Computed values

| formula | symmetry | method | remark | result |
|---|---|---|---|---|
| MgIrGa2 | P21/c | r2SCAN | - | average volume per atom 16.5 Å^3/atom |
| Y3Se4 | C2/m | r2SCAN+rVV10 | metallic, and in good metals electrons carry most of the heat | Pugh ratio (K/G) 1.49; longitudinal wave velocity 4.39 km s⁻¹; speed of sound (transverse waves) 2.61 km s⁻¹; average speed of sound 2.89 km s⁻¹; θD 287 K; minimal lattice thermal conductivity (k_min) 0.60 W m⁻¹ K⁻¹ |
| Y5Ir2Ge | I4/mcm | r2SCAN | - | maximum ρλ over the transport axes 24.1 ×10⁻¹⁶ Ω m² |
| Fr3LaBi2O6 | P-3m1 | r2SCAN+rVV10 | - | effective mass of electrons 2.10 mₑ |
| YCo9Ge4 | I4/mcm | r2SCAN | - | Y 4d partial density of states at the Fermi level per eV per Y atom 0.47; Co 3d partial density of states at the Fermi level per eV per Co atom 0.67; Ge 4s partial density of states at the Fermi level per eV per Ge atom 0.037; Ge 4p partial density of states at the Fermi level per eV per Ge atom 0.26 |
| C11H11N3O | P2_1 | r2SCAN+rVV10 shifted to the HSE06 gap | - | refractive index at 589 nm at 35° to the c axis 1.58; refractive index n along [010] at λ = 589 nm 1.88; refractive index at 589 nm for light polarized at 40° to a 2.28 |
| C13H17N3O | P2_1 | r2SCAN+rVV10 | - | average Bader volume per C atom 9.0 Å3; average Bader volume per H atom 6.6 Å3; average Bader volume per O atom 13.7 Å3; average Bader volume per N atom 13.2 Å3 |
| NH4BH4 | Pma2 | r2SCAN+rVV10 | - | avg. Bader charge (N) -1.15 e; avg. Bader charge (H) -0.08 e; avg. Bader charge (B) 1.79 e |